Simulation summary

Compound & Symmetry & System & Theory & Remark & Result \\
\hline
4H-silicon carbide & - & Cl_C-B_C pair, 4H polytype, charge +1, spin 1/2, on the hexagonal site of C and the quasi-cubic site of C, about Cs symmetry, nucleus: Cl with 4 Si at 2.24 to 2.49 Å, part of the defect, 2.49 Å from the atom with the most spin & PBEsol on HSE06 geometries & - & ³⁵Cl NQCC 11.0 MHz; local spin population from Voronoi analysis 0.016 electrons \\
α-Al2O3 & R-3c & C on O's site next to Cl on O's site, charge 0, spin 1/2, about C1 symmetry, nucleus: Cl with 4 Al at 2.15 to 2.28 Å, part of the defect, 2.62 Å from the atom with the most spin & DD-PBE0 on HSE06 geometries & - & ³⁵Cl NQCC 13.1 MHz; local spin population from Voronoi analysis 0.056 electrons \\
monoclinic gallium(III) oxide & - & Li_Ga-Cl_O pair, charge 0, spin 1/2, on the Ga site with 4 O at a mean 1.84 Å and the O site with 3 Ga at a mean 1.91 Å, about C1 symmetry, nucleus: Cl with 1 Li at 2.27 Å and 2 Ga at 2.33 to 2.35 Å, part of the defect, 3.01 Å from the atom with the most spin & HSE06 & - & ³⁵Cl NQCC 16.8 MHz; asymmetry parameter η 0.25; local spin population from Voronoi analysis 0.011 electrons; atomic p spin population ρ_p (PAW sphere) 0.010 electrons \\
monoclinic ZrO2 & P21/c & Ca on Zr's site next to Cl on O's site, charge 0, spin 1/2, on the O site with 3 Zr at a mean 2.09 Å, about C1 symmetry, nucleus: Cl with 3 O at 2.43 to 2.68 Å, 3 Zr at 2.48 to 2.87 Å and 1 Ca at 2.59 Å, part of the defect, 2.43 Å from the atom with the most spin & PBEsol on HSE06 geometries & this charge is never the stable one & ³⁵Cl NQCC 14.5 MHz; local spin population from Voronoi analysis 0.171 electrons \\